Simulation summary

freestanding Hf0.5Zr0.5O2 membrane with (100) faces and 3 cation layers, derived from the tetragonal P42/nmc polymorph, Miller indices referred to a 3.6 × 3.6 × 5.2 Å cell, alternating Hf and Zr planes, clean surface; HSE06 on r2SCAN+rVV10 geometries (remark: not checked against measurements; the film left that phase as it relaxed, and what it became depends on the search); absolute vacuum-level difference between the two surfaces: 0.47 eV
freestanding (210)-oriented brookite (Pbca) TiO2 film 4 cation layers thick, indexing cell 9.2 Å × 5.4 Å × 5.1 Å, HF uptake of 4 per 73 Å² per side; r2SCAN on r2SCAN+rVV10 geometries (remark: not checked against measurements; sensitive to the arrangement of H); absolute vacuum-level difference between the two surfaces: 0.00 eV
freestanding HfO2 membrane with (100) faces and 3 cation layers, derived from the tetragonal P42/nmc polymorph, bare slab, Miller indices for a 3.6 × 3.6 × 5.2 Å cell; PBEsol on r2SCAN+rVV10 geometries (remark: not checked against measurements; the film left that phase as it relaxed, and what it became depends on the search); absolute vacuum-level difference between the two surfaces: 0.47 eV